Computed values

- Ge1 Mn1 Rh1 Ru1 (P4/nmm): r²SCAN maximum local magnetic moment 3.62 μB, μ_0M_s 0.88 T, magnitude of the spin polarization at the Fermi level 90 %, ferromagnetic stabilization energy relative to the lowest competing magnetic order 9 meV per magnetic atom
- Au1 Cs1 Sb1 (Cmce): HSE06 with spin-orbit coupling calculated band gap 1.13 eV
- Ba2OsN4 (C2/m): GGA-PBE net spin moment 0.00 μ_B/atom
- Ag2 I1 Li1 S1 (Fmm2): HSE calculated E$_g$ (direct) 2.34 eV
- B2 F2 Fe1 O3 (Cmc2$_1$): r2SCAN+U density ρ 3.37 g/cm^3, formation energy with respect to competing phases 16 meV atom⁻¹
- B1 Cs1 F2 O3 Zn2 (R32): r²SCAN calculated E$_g$ (direct) 4.56 eV
- Cl1 Mn1 O3 (Cmc2$_1$): r2SCAN+rVV10 formation energy per atom -0.97 eV per atom
- BaCaRhH5 (Imm2): HSE calculated E$_g$ (direct) 1.49 eV
- Ge1 Pt3 (I4/mcm): r²SCAN net spin moment 0.00 μ_B/atom
- H5 Li1 O6 Te1 (P1): r2SCAN+rVV10 density ρ 3.65 g/cm^3, formation energy with respect to competing phases 14 meV atom⁻¹, E$_{coh}$ 3.77 eV per atom
- Br9 Cs3 Sc2 (R3m): HSE calculated E$_g$ (direct) 4.28 eV
- Cu1 F14 Na2 V2 (P2$_1$): r2SCAN+U+rVV10 calculated E$_g$ (direct) 1.17 eV
- Br4 F7 Mg2 Rb3 (I4/mmm): r2SCAN+rVV10 mean atomic volume 20.2 Å³ per atom
- LuBiO3 (Pnma): r2SCAN+rVV10 density ρ 9.41 g/cm^3, E$_{coh}$ 5.63 eV per atom
- RbRuO2F2 (P4/mmm): r2SCAN+rVV10 mean atomic volume 14.8 Å³ per atom
- Rb2Pd7As4 (R-3m): GGA-PBEsol net spin moment 0.00 μ_B/atom
- Li2 Na2 O8 Si3 (I$\bar{4}$): HSE calculated band gap 6.19 eV
- Cl6 Mn1 V1 (C2): r2SCAN+U mean atomic volume 25.1 Å³ per atom
- Gd1 Ir3 (P6$_3$/mmc): r²SCAN density ρ 17.24 g/cm^3, formation energy with respect to competing phases 7 meV atom⁻¹, E$_{coh}$ 6.96 eV per atom, Fermi-level density of states 0.76 per eV per atom
- Fe2 H4 Sc1 (I4$_1$/a): r²SCAN net spin moment 0.78 μ_B/atom
- Cr1 F6 Y1 (Fm$\bar{3}$m): the learned potential PET-OMATPES, at its own relaxed structure and not DFT's MLIP-relaxed volume 16.87 Å³ per atom, energy of formation from structural optimisation using only a machine-learning force field -3.761 eV per atom, MLIP hull distance at the MLIP-optimized geometry 59 meV atom⁻¹
- Cl7 Cs3 Th1 (R$\bar{3}$m): r2SCAN+rVV10 density ρ 3.43 g/cm^3, formation energy with respect to competing phases 78 meV atom⁻¹, E$_{coh}$ 4.06 eV per atom
- Ag4 Cr3 K2 O12 (C2/m): r2SCAN+U density ρ 4.58 g/cm^3, formation energy with respect to competing phases 15 meV atom⁻¹
- Ag1 Cl6 Cs2 Mo1 (Fm$\bar{3}$m): r2SCAN+U+rVV10 density ρ 4.11 g/cm^3, formation energy with respect to competing phases -21 meV atom⁻¹
- (1 1 1)-oriented α-ZrPt surface: r²SCAN surface energy 1.63 J/m^2
- U3Rh2AuZn3 (P-62m): r²SCAN maximum local magnetic moment 2.17 μB, μ_0M_s 0.00 T, magnitude of the spin polarization at the Fermi level 0.0 %, ferromagnetic stabilization energy relative to the lowest competing magnetic order -11 meV per magnetic atom
- Cs2 Ge2 Si6 Sr3 (R$\bar{3}$m): HSE calculated band gap 1.59 eV
- Ce2UO6 (P-3m1): r²SCAN mean atomic volume 13.6 Å³ per atom
- Al7 Na3 P8 (P3m1): r2SCAN+rVV10 net spin moment 0.00 μ_B/atom
- Bi1 F5 Ge1 (P2$_1$): GGA-PBE formation energy per atom -2.27 eV per atom
- K1 Sb1 Sn1 (P6$_3$mc): r²SCAN calculated E$_g$ (direct) 0.58 eV
- Cl2 Te1 Th1 (Pnma): r²SCAN mean atomic volume 32.2 Å³ per atom